| formula | space group | method | theoretical density [g cm⁻³] | average nearest-neighbor distance [Å] | cell length a [Å] | cell parameter along the c axis [Å] | average of the 4 shortest interatomic distances from the Ta site [Å] |
|---|---|---|---|---|---|---|---|
| rhombohedral Cu₃TaS₃Se | No. 160 | DFT-r2SCAN | 5.354 | 2.333 | 7.896 | 9.421 | 2.339 |